Relaxed structures from a DFT study of N on P's site next to a vacancy of P in GaP (F-43m)

They can include metastable forms, forms that only their symmetry keeps from distorting, and reference structures, such as a clean host or a free molecule. Many lattices were held, and may come from another functional. Learned potentials proposed many of the starting structures, and made any amorphous part.

A supercell with the defect (108 Ga, 1 N and 106 P atoms, charge +3), relaxed in r2SCAN:
215
Lattice="0 0 16.3558 0 16.3559 0 -16.3559 0 0" pbc="T T T"
Ga -10.908 0.001 0.011
Ga -5.438 0.008 0.006
Ga -13.6 2.717 0.023
Ga -8.187 2.721 0.007
Ga -10.891 5.439 0.011
Ga -8.198 8.184 0.015
Ga -10.941 10.863 0.01
Ga -5.487 10.938 0.018
Ga -13.633 13.628 0.009
Ga -8.195 13.629 0.011
Ga -2.727 13.64 0.011
Ga -16.341 16.343 0.015
Ga -13.744 7.97 0.204
Ga -3.011 8.46 0.289
Ga -15.867 5.367 0.489
P -14.989 1.369 1.366
P -9.559 1.377 1.371
P -4.057 1.396 1.359
P -12.305 4.142 1.376
P -6.817 4.085 1.367
P -1.312 4.168 1.375
N -14.922 6.79 1.434
P -9.544 6.813 1.373
P -4.11 6.775 1.392
P -12.323 9.477 1.377
P -6.821 9.541 1.366
P -1.252 9.46 1.373
P -9.566 12.244 1.362
P -4.062 12.242 1.365
P -14.99 12.251 1.365
P -12.27 14.99 1.366
P -6.809 14.993 1.364
P -1.358 14.992 1.368
Ga -16.152 7.97 2.612
Ga -8.182 0.004 2.728
Ga -2.719 0.004 2.724
Ga -10.926 2.746 2.738
Ga -5.446 2.727 2.727
Ga -8.183 5.45 2.729
Ga -13.694 5.595 2.662
Ga -10.895 8.187 2.737
Ga -13.62 10.896 2.736
Ga -8.185 10.913 2.732
Ga -2.697 10.882 2.748
Ga -16.346 13.628 2.722
Ga -10.904 13.628 2.729
Ga -5.443 13.624 2.729
Ga -13.625 16.352 2.731
Ga -16.333 2.717 2.756
Ga -2.7 5.462 2.785
Ga -5.489 8.19 2.761
P -14.978 9.477 4.033
P -12.268 1.363 4.088
P -6.809 1.365 4.084
P -1.362 1.368 4.089
P -14.98 4.142 4.05
P -9.543 4.088 4.088
P -4.084 4.088 4.091
P -12.283 6.836 4.073
P -6.825 6.805 4.101
P -1.287 6.814 4.057
P -9.538 9.547 4.093
P -4.078 9.53 4.087
P -12.267 12.265 4.089
P -6.811 12.267 4.086
P -1.344 12.256 4.083
P -14.99 14.99 4.086
P -9.54 14.992 4.087
P -4.081 14.995 4.081
Ga -16.345 0.001 5.448
Ga -13.618 2.746 5.43
Ga -10.92 5.441 5.435
Ga -2.686 8.182 5.427
Ga -16.345 10.863 5.415
Ga -2.723 13.627 5.444
Ga -5.453 16.352 5.448
Ga -8.179 2.722 5.45
Ga -2.724 2.722 5.457
Ga -16.345 5.439 5.465
Ga -5.449 5.45 5.455
Ga -13.618 8.187 5.461
Ga -8.184 8.182 5.456
Ga -10.901 10.91 5.455
Ga -5.451 10.907 5.451
Ga -13.627 13.628 5.452
Ga -8.177 13.631 5.452
Ga -10.902 16.354 5.453
P -14.985 1.377 6.797
P -9.541 1.362 6.815
P -4.088 1.358 6.811
P -12.268 4.089 6.813
P -6.815 4.089 6.811
P -1.358 4.082 6.814
P -14.982 6.813 6.811
P -9.559 6.813 6.797
P -4.067 6.819 6.789
P -12.262 9.547 6.818
P -6.814 9.542 6.811
P -1.353 9.541 6.805
P -14.994 12.244 6.79
P -9.539 12.269 6.817
P -4.087 12.269 6.808
P -12.269 14.992 6.815
P -6.814 14.993 6.813
P -1.356 14.99 6.803
Ga -13.628 0.004 8.174
Ga -16.348 2.721 8.169
Ga -10.905 2.722 8.177
Ga -5.46 2.715 8.169
Ga -8.195 5.446 8.161
Ga -2.732 5.442 8.155
Ga -13.627 5.45 8.173
Ga -16.341 8.184 8.158
Ga -10.899 8.182 8.171
Ga -5.445 8.178 8.158
Ga -13.623 10.913 8.171
Ga -8.178 10.906 8.178
Ga -2.722 10.908 8.162
Ga -16.345 13.629 8.161
Ga -10.904 13.631 8.179
Ga -5.454 13.629 8.175
Ga -2.727 16.344 8.168
Ga -8.18 16.352 8.176
P -1.35 1.349 9.529
P -12.272 1.365 9.546
P -6.817 1.36 9.539
P -14.988 4.085 9.538
P -9.545 4.089 9.541
P -4.09 4.087 9.531
P -12.255 6.805 9.531
P -6.836 6.828 9.52
P -1.361 6.815 9.507
P -14.99 9.541 9.535
P -9.545 9.542 9.542
P -4.091 9.548 9.53
P -12.27 12.267 9.545
P -6.815 12.267 9.541
P -1.368 12.277 9.527
P -14.992 14.993 9.547
P -9.543 14.993 9.542
P -4.089 14.991 9.538
Ga -2.717 8.17 10.845
Ga -16.349 0.008 10.918
Ga -13.629 2.727 10.91
Ga -8.187 2.715 10.896
Ga -2.74 2.687 10.866
Ga -5.501 5.434 10.855
Ga -10.901 5.45 10.907
Ga -0.007 5.464 10.851
Ga -13.595 8.19 10.867
Ga -8.198 8.178 10.911
Ga -16.338 10.937 10.869
Ga -10.905 10.907 10.905
Ga -5.456 10.906 10.9
Ga -13.627 13.624 10.913
Ga -8.181 13.629 10.902
Ga -2.724 13.637 10.9
Ga -5.46 16.348 10.896
Ga -10.907 16.352 10.903
P -1.33 4.073 12.246
P -14.964 6.775 12.246
P -4.127 6.857 12.228
P -1.397 9.561 12.244
P -14.997 1.396 12.299
P -9.545 1.358 12.268
P -4.09 1.356 12.266
P -12.264 4.088 12.272
P -6.825 4.087 12.265
P -9.567 6.819 12.289
P -12.268 9.53 12.277
P -6.826 9.548 12.265
P -14.99 12.242 12.294
P -9.548 12.269 12.269
P -4.092 12.271 12.264
P -12.275 14.995 12.275
P -6.818 14.991 12.267
P -1.358 14.993 12.269
Ga -3.039 5.162 13.317
Ga -16.067 8.46 13.345
Ga -13.632 0.004 13.637
Ga -10.899 2.722 13.631
Ga -5.49 2.687 13.616
Ga -8.2 5.442 13.624
Ga -5.511 8.171 13.638
Ga -8.194 10.908 13.633
Ga -2.716 10.953 13.639
Ga -16.345 13.64 13.629
Ga -10.912 13.627 13.633
Ga -5.456 13.637 13.631
Ga -8.188 16.344 13.629
Ga -2.728 16.347 13.627
Ga -0.009 2.736 13.692
Ga -13.571 5.462 13.656
Ga -10.929 8.182 13.67
Ga -13.607 10.882 13.659
P -6.827 1.349 15.006
P -1.353 1.348 15.003
P -12.267 1.368 14.994
P -9.542 4.082 14.998
P -4.11 4.073 15.026
P -14.981 4.167 15.043
P -6.849 6.815 14.994
P -9.55 9.541 15.003
P -4.112 9.561 14.958
P -12.273 12.257 15.012
P -6.829 12.277 14.988
P -1.357 12.285 14.998
P -14.987 14.992 14.998
P -9.553 14.99 15
P -4.087 14.993 14.998
P -12.299 6.814 15.069
P -14.983 9.46 15.103
Ga -2.663 2.736 16.347
Ga -5.505 5.464 16.349
Ga -0.01 10.925 16.345
